DFT results

crystal & space group & functional & result \\
\hline
monoclinic MoF$_5$ & C2/c & r2SCAN+U+rVV10 & m$_h$ at 5° to [001] 5.4 m0; effective mass of holes at 5° to the bc-plane normal 39 m0 \\
rhombohedral TlBaSeBr & R-3m & r2SCAN+rVV10 & hole effective mass in the ab plane 2.7 m0; c-axis hole effective mass 7.5 m0 \\